{"formula": "perovskite SrZrO3 with 1 substitutional Sc_Zr and 1 interstitial H in 8 formula units", "case": "lowest-energy configuration found, zero stress, space group P1", "xc": "DFT-PBEsol", "remark": "not checked against measurements", "softest optical mode frequency at Γ (41 atoms per cell, LO-TO splitting not included) [1/cm]": 71, "highest zone-centre optical phonon frequency in the 41-atom cell without LO-TO splitting [1/cm]": 3107}
{"formula": "perovskite BaZrO3:Ce (1 Ce_Zr per 8 f.u.)", "case": "fully relaxed, space group R-3", "xc": "DFT-PBEsol", "remark": "not checked against measurements", "softest optical mode frequency at Γ (40 atoms per cell, LO-TO splitting not included) [1/cm]": 41, "highest zone-centre optical phonon frequency in the 40-atom cell without LO-TO splitting [1/cm]": 770}